r²SCAN+U+rVV10 gives V(OH)Cl (space group R3m) a Cl-site Vzz of 2.82 ×10²¹ V/m², a Cl-site field-gradient asymmetry parameter of 0.14, a magnitude of e²qQ/h at the Cl site of 5.57 MHz and a highest Cl NQR frequency of 2.79 MHz.
r²SCAN+rVV10 gives C13H19ClO3 (space group P21) a Cl-site Vzz of 34.4 ×10²¹ V/m², a Cl-site field-gradient asymmetry parameter of 0.03, a magnitude of e²qQ/h at the Cl site of 67.9 MHz and a highest Cl NQR frequency of 33.9 MHz.
r²SCAN predicts that Lu3Ru (space group Pnma) has a Ru-site Vzz of 5.00 ×10²¹ V/m², a Ru-site field-gradient asymmetry parameter of 0.00, a magnitude of e²qQ/h at the Ru site of 55.6 MHz and a highest Ru NQR frequency of 16.7 MHz.
r²SCAN predicts that B4HfLa (space group P6/mmm) has a La-site Vzz of -25.9 ×10²¹ V/m², a La-site field-gradient asymmetry parameter of 0.00, a magnitude of e²qQ/h at the La site of 129 MHz, a highest La NQR frequency of 27.6 MHz, a Hf-site Vzz of 9.84 ×10²¹ V/m² and a Hf-site field-gradient asymmetry parameter of 0.00.
r²SCAN+rVV10 predicts that CdCl6RbY (space group P-31c) has a Cd-site Vzz of -0.24 ×10²¹ V/m², a Cd-site field-gradient asymmetry parameter of 0.00, a Cl-site Vzz of -5.09 ×10²¹ V/m², a Cl-site field-gradient asymmetry parameter of 0.79, a magnitude of e²qQ/h at the Cl site of 10.1 MHz and a highest Cl NQR frequency of 5.53 MHz.
r²SCAN+rVV10 gives BrCl5Cs2Th (space group I4mm) a Cs-site Vzz of -1.17 ×10²¹ V/m², a Cs-site field-gradient asymmetry parameter of 0.09, a magnitude of e²qQ/h at the Cs site of 0.097 MHz, a highest Cs NQR frequency of 0.021 MHz, a Th-site Vzz of 5.82 ×10²¹ V/m² and a Th-site field-gradient asymmetry parameter of 0.00.
r²SCAN predicts that Pd4BiAs2 (space group P42/mnm) has a Bi-site Vzz of -10.1 ×10²¹ V/m², a Bi-site field-gradient asymmetry parameter of 0.21, a magnitude of e²qQ/h at the Bi site of 103 MHz, a highest Bi NQR frequency of 17.2 MHz, an As-site Vzz of -10.9 ×10²¹ V/m² and an As-site field-gradient asymmetry parameter of 0.23.
r²SCAN predicts that CuPt3Rh2 (space group P4/mmm) has a Rh-site Vzz of -1.42 ×10²¹ V/m², a Rh-site field-gradient asymmetry parameter of 0.00, a Cu-site Vzz of -0.29 ×10²¹ V/m², a Cu-site field-gradient asymmetry parameter of 0.00, a magnitude of e²qQ/h at the Cu site of 1.54 MHz and a highest Cu NQR frequency of 0.772 MHz.
r²SCAN gives Fe4MgMo (space group F-43m) a Mg-site Vzz of 0.00 ×10²¹ V/m², a Mo-site Vzz of 0.00 ×10²¹ V/m², a Fe-site Vzz of -8.70 ×10²¹ V/m² and a Fe-site field-gradient asymmetry parameter of 0.00.
r²SCAN+rVV10 gives C13H15NO3 (space group Cc) a N-site Vzz of -5.58 ×10²¹ V/m², a N-site field-gradient asymmetry parameter of 0.25, a magnitude of e²qQ/h at the N site of 2.76 MHz and a highest N NQR frequency of 2.24 MHz.
r²SCAN predicts that Li5AlS4 (space group P21/m) has an Al-site Vzz of -0.26 ×10²¹ V/m², an Al-site field-gradient asymmetry parameter of 0.35, a magnitude of e²qQ/h at the Al site of 0.912 MHz and a highest Al NQR frequency of 0.268 MHz.
r²SCAN+rVV10 gives Ca2K3Se6U (space group C2/m) a Ca-site Vzz of 0.67 ×10²¹ V/m², a Ca-site field-gradient asymmetry parameter of 0.11, a magnitude of e²qQ/h at the Ca site of 0.659 MHz and a highest Ca NQR frequency of 0.141 MHz.
r²SCAN+U predicts that AgFeMo2O8 (space group C2/c) has an Ag-site Vzz of 4.35 ×10²¹ V/m², an Ag-site field-gradient asymmetry parameter of 0.55, a Fe-site Vzz of -1.41 ×10²¹ V/m², a Fe-site field-gradient asymmetry parameter of 0.79, a Mo-site Vzz of 4.55 ×10²¹ V/m² and a Mo-site field-gradient asymmetry parameter of 0.31.
r²SCAN gives Ca6HN6V2 (space group R-3) a Ca-site Vzz of 4.25 ×10²¹ V/m², a Ca-site field-gradient asymmetry parameter of 0.58, a magnitude of e²qQ/h at the Ca site of 4.20 MHz, a highest Ca NQR frequency of 0.868 MHz, a V-site Vzz of 6.31 ×10²¹ V/m² and a V-site field-gradient asymmetry parameter of 0.48.
r²SCAN predicts that ordered Cs0.5Na0.5Au (space group Pnma) has a Cs-site Vzz of -3.86 ×10²¹ V/m², a Cs-site field-gradient asymmetry parameter of 0.01, a magnitude of e²qQ/h at the Cs site of 0.320 MHz, a highest Cs NQR frequency of 0.069 MHz, a Na-site Vzz of 0.48 ×10²¹ V/m² and a Na-site field-gradient asymmetry parameter of 0.53.
r²SCAN+rVV10 gives C9H10N2O (space group P-1) an O-site Vzz of 16.3 ×10²¹ V/m², an O-site field-gradient asymmetry parameter of 0.90, a magnitude of e²qQ/h at the O site of 10.1 MHz and a highest O NQR frequency of 2.72 MHz.
r²SCAN gives BaSrTi2O6 (space group I4mm) a Ba-site Vzz of -0.33 ×10²¹ V/m², a Ba-site field-gradient asymmetry parameter of 0.00, a magnitude of e²qQ/h at the Ba site of 1.89 MHz, a highest Ba NQR frequency of 0.947 MHz, a Sr-site Vzz of -0.089 ×10²¹ V/m² and a Sr-site field-gradient asymmetry parameter of 0.00.
r²SCAN predicts that H3KMg (space group Pm-3m) has a K-site Vzz of 0.00 ×10²¹ V/m², a Mg-site Vzz of 0.00 ×10²¹ V/m², a H-site Vzz of 0.52 ×10²¹ V/m², a H-site field-gradient asymmetry parameter of 0.00, a magnitude of e²qQ/h at the H site of 0.036 MHz and a highest H NQR frequency of 0.027 MHz.
r²SCAN gives TaMoCo6 (space group P-6m2) a Ta-site Vzz of -7.13 ×10²¹ V/m², a Ta-site field-gradient asymmetry parameter of 0.20, a magnitude of e²qQ/h at the Ta site of 546 MHz, a highest Ta NQR frequency of 117 MHz, a Mo-site Vzz of -3.75 ×10²¹ V/m² and a Mo-site field-gradient asymmetry parameter of 0.64.
r²SCAN predicts that K6O6Te (space group R-3) has an O-site Vzz of 12.3 ×10²¹ V/m², an O-site field-gradient asymmetry parameter of 0.08, a magnitude of e²qQ/h at the O site of 7.62 MHz and a highest O NQR frequency of 2.28 MHz.
r²SCAN gives AsSiTa (space group P4/nmm) a Ta-site Vzz of -14.4 ×10²¹ V/m², a Ta-site field-gradient asymmetry parameter of 0.00, a magnitude of e²qQ/h at the Ta site of 1102 MHz, a highest Ta NQR frequency of 236 MHz, a Si-site Vzz of -4.32 ×10²¹ V/m² and a Si-site field-gradient asymmetry parameter of 0.00.
r²SCAN+rVV10 gives As2ClIPb4S6 (space group Pmn21) an I-site Vzz of 11.8 ×10²¹ V/m², an I-site field-gradient asymmetry parameter of 0.40, a magnitude of e²qQ/h at the I site of 196 MHz, a highest I NQR frequency of 57.1 MHz, a Cl-site Vzz of 5.92 ×10²¹ V/m² and a Cl-site field-gradient asymmetry parameter of 0.20.
r²SCAN predicts that K3PbIrO6 (space group R-3c) has an O-site Vzz of -7.00 ×10²¹ V/m², an O-site field-gradient asymmetry parameter of 0.82, a magnitude of e²qQ/h at the O site of 4.34 MHz and a highest O NQR frequency of 1.18 MHz.
r²SCAN gives AlB2Ni5Zn2 (space group P4/mbm) a Zn-site Vzz of -0.72 ×10²¹ V/m², a Zn-site field-gradient asymmetry parameter of 0.76, a magnitude of e²qQ/h at the Zn site of 2.12 MHz, a highest Zn NQR frequency of 0.584 MHz, an Al-site Vzz of 0.07 ×10²¹ V/m² and an Al-site field-gradient asymmetry parameter of 0.00.